First-principles data

amorphous In-Ga oxide (In:Ga = 1:5), O atom (bonded to 2 In and 1 Ga; 3.44 Å from the defect) at an O vacancy holding two H (charge +2; as one H on metal and a hydroxyl; the missing O was bonded to 3 Ga; nearest metals Ga at 1.8 Å, Ga at 2.1 Å, Ga at 2.1 Å, Ga at 3.1 Å and Ga at 3.6 Å)
functional: DFT-r2SCAN
remark: such values missed their lab check; a learned potential made the glass
¹⁷O quadrupole coupling C_Q (eQV_zz/h): 5.71 MHz
asymmetry parameter η of the electric field gradient tensor: 0.84

amorphous indium gallium zinc oxide with an atomic ratio of In:Ga:Zn = 2:1:3, O atom (bonded to 4 Zn; 3.47 Å from the defect) at an O vacancy (charge 0; the missing O was bonded to 1 Ga and 2 Zn; nearest metals Ga at 1.4 Å, Zn at 1.5 Å, Zn at 2.1 Å, Zn at 3.1 Å and In at 3.5 Å)
functional: HSE06 on r²SCAN geometries
remark: such values missed their lab check; a learned potential made the glass
¹⁷O quadrupole coupling C_Q (eQV_zz/h): 3.36 MHz